B2 CsH, (110) facet, thickness t = 13.1 Å | DFT-PBEsol (remark: doubtful: the cell, or its vacuum, may be too small for this result) | conduction band minimum below the vacuum level: 0.70 eV
HfS2 [Fd-3m], (001) surface, 10.2 Å film | DFT-PBEsol | conduction band minimum below the vacuum level: 5.21 eV
orthorhombic PdS2 [Pbca], sheet, 1 layer | rev-vdW-DF2 | conduction band minimum below the vacuum level: 4.47 eV
In2GaAl2Sb5 [I-4m2], (100) surface, 4.5 Å film | DFT-PBEsol | conduction band minimum below the vacuum level: 4.11 eV
Cu₂Ge₃O₈ [C2/m, monoclinic], (100) facet, thickness t = 9.6 Å | DFT-r2SCAN (remark: not the ground state) | conduction band minimum below the vacuum level: 5.95 eV
AlGaS₃ [Cmc2₁, orthorhombic], sheet, 1L nanosheet | rVV10 | conduction band minimum below the vacuum level: 4.07 eV
SSb₂Sc₂Te₅, sheet | DFT (LDA) (remark: doubtful) | conduction band minimum below the vacuum level: 4.60 eV
GaInSe₂ [C2/m, monoclinic], sheet, 2-layer slab | r2SCAN+D4 | conduction band minimum below the vacuum level: 4.13 eV
CrInS₃, sheet | DFT-PBEsol | conduction band minimum below the vacuum level: 5.49 eV
AcZnAsO [P4/nmm], (100) surface, 8.3 Å film | DFT-PBEsol | conduction band minimum below the vacuum level: 2.71 eV
LiO₂ [Pbca, orthorhombic], (001) facet, thickness t = 3.7 Å | vdW-DF3-opt1 | conduction band minimum below the vacuum level: 5.55 eV
LiNaO₂Zn [C2/m, monoclinic], (100) facet, thickness t = 15.8 Å | DFT-HSE06 | conduction band minimum below the vacuum level: 1.61 eV
AgScTe₂ [P3̄m1, trigonal], (101̄0) facet, thickness t = 10.8 Å | HISS+SOC | conduction band minimum below the vacuum level: 4.31 eV
AgGaS₄Zn₂, (100) film, thickness ≈ 11 Å, indexed as {110} in the underlying tetragonal cell, O substituted for the outermost S | DFT-r2SCAN | conduction band minimum below the vacuum level: 4.42 eV
Cs2CuAuCl2Br4 [I4/mmm], (100) surface, 14.9 Å film | HSEsol | conduction band minimum below the vacuum level: 4.99 eV
Hf₃S₄Se₆Ti₂ [Cm, monoclinic], sheet, 1L nanosheet | r2SCAN+D3(BJ) | conduction band minimum below the vacuum level: 5.43 eV
GeMgSr [Pnma, orthorhombic], (001) facet, thickness t = 8.5 Å | HISS | conduction band minimum below the vacuum level: 2.08 eV
As₂GaIn₄Sb₃ [Imm2, orthorhombic], (100) facet, thickness t = 8.9 Å | HISS | conduction band minimum below the vacuum level: 3.79 eV
CdCu₂GeS₃Te [Cm, monoclinic], (010) facet, thickness t = 15.8 Å | DFT-HSE06 | conduction band minimum below the vacuum level: 4.23 eV
Mg₂STe [R3m, rhombohedral], (112̄0) facet, thickness t = 12.8 Å | DFT-r2SCAN | conduction band minimum below the vacuum level: 3.04 eV
Ca₂MnO₄, (010) film, thickness ≈ 14 Å, indices referred to the ordered cell | HSEsol | conduction band minimum below the vacuum level: 2.82 eV
AgCs₂S₄V [Fddd, orthorhombic], (010) facet, thickness t = 13.9 Å | DFT-HSE06 | conduction band minimum below the vacuum level: 2.94 eV
As₂InK₂Li [Cmce, orthorhombic], (110) facet, thickness t = 9.9 Å | TM | conduction band minimum below the vacuum level: 2.67 eV
Ga2BN2P [Imm2], (100) surface, 8.0 Å film | PBEsol+D3(BJ) | conduction band minimum below the vacuum level: 3.93 eV
Al₂As₂InN, (11-20) film, thickness: approx. 8 Å, indexing: ordered cell, substitution: P for outermost As | DFT-r2SCAN | conduction band minimum below the vacuum level: 4.37 eV
AsIn₆P₅ [C2, monoclinic], (100) facet, thickness t = 6.3 Å | DFT-r2SCAN | conduction band minimum below the vacuum level: 4.49 eV
F₈Ge₂Sn, sheet | r2SCAN+rVV10 | conduction band minimum below the vacuum level: 3.25 eV
Al₃AsGaN₃ [P3m1, trigonal], (112̄0) facet, thickness t = 8.2 Å | rev-vdW-DF2 | conduction band minimum below the vacuum level: 4.16 eV
BaCu₂Se₂ [P3̄m1, trigonal], (112̄0) facet, thickness t = 6.3 Å | MS-B86bl | conduction band minimum below the vacuum level: 1.89 eV
AlO₄W [C2/m, monoclinic], (110) facet, thickness t = 4.8 Å | HSE03 | conduction band minimum below the vacuum level: 3.64 eV
MgSnBi2 [I-42d], (110) surface, 9.5 Å film | DFT-HSE06 | conduction band minimum below the vacuum level: 4.03 eV
CaP₄ [P2₁/c, monoclinic], (010) facet, thickness t = 12.9 Å | DFT-HSE06 | conduction band minimum below the vacuum level: 3.41 eV